Simulation summary

[r²SCAN] CaZn2N2 (P-3m1), (0001) surface, ending in Zn over N, from the bulk band edges: valence band maximum below the vacuum level = 3.9 eV
[r²SCAN] Pt2Al3 (P-3m1), (0001) surface, ending in Al over Pt: mean of the two principal surface stresses (tension positive) = 2.1 N/m
[r²SCAN] Mn2RuSn (I-4m2, #119), (101) slab, terminated by half a layer of Mn, with Mn and Ru beneath and, on the other side, terminated by half a layer of Mn, with Sn beneath: averaged surface energy E_surf = 1.58 J/m², isotropic part of the mean tensile surface stress = 1.9 N/m
[r2SCAN with HSE06 band edges] Al8SbAs7 (F-43m, #216), magnesium atom occupying an aluminum lattice site, Wyckoff position 16e at (0.13, 0.13, 0.13) (remark: further charges may be stable): number of unpaired electrons in the 0 charge state = 1, number of unpaired electrons in the -1 charge state = 0.00
[r2SCAN+rVV10 with HSE06 band edges] niobium trisulfide (NbS3) (P21/c, #14), phosphorus atom occupying a sulfur lattice site, Wyckoff position 4e at (0.13, 0.07, 0.92): E_ZPL (hole capture, initial charge -1) = 0.93 eV, lattice relaxation energy for hole capture by the -1 charge state = 0.26 eV, mean energy of the phonons coupled to hole capture by a centre of charge -1 = 30 meV, Huang–Rhys factor S (lower bound, hole capture, q = -1) = 8.8, classical activation barrier to radiationless hole capture at a centre of charge -1 = 0.43 eV, PL band maximum ħω_max for radiative capture of a VBM hole in charge state -1 = 0.67 eV
[r2SCAN with HSE06 band edges] CuScS2 (P3m1, #156), interstitial copper: (+/0) defect level above the top of the valence band = 1.86 eV, donor ionization energy (+/0) = 0.03 eV
[r²SCAN] Ti7TaN8 (Fm-3m, #225), dilute oxygen atom occupying a nitrogen lattice site (remark: with a chemical potential of -2.33 eV for the replaced atom): solution energy relative to the elemental solute = -4.04 eV
[HSE] dichromium pentoxide (Cr2O5) (Cmcm, #63): theoretical Eg (monolayer) = 3.16 eV
[r²SCAN] NaMoSbO5 (P21/c, #14), (120) slab, O-terminated, with O, Mo, Na, O, O and SbO beneath, from the bulk band edges: electron affinity (EA) = 3.7 eV
[r²SCAN] CaSnF6 (Fm-3m, #225), (110) slab, terminated by 2 F, with CaSnF2 beneath, from the bulk band edges: electron affinity (EA) = 3.8 eV
[r²SCAN] Fe3Pd4 (C2/m, #12), (001) slab, Pd-terminated, with Pd and Fe beneath: specific surface energy = 1.7 J/m²
[r2SCAN with HSE06 band edges] K3Zn2F7 (I4/mmm), F vacancy, site 2b at 0 0 0.5: PL band width W(300 K) for hole capture by the -1 state = 0.86 eV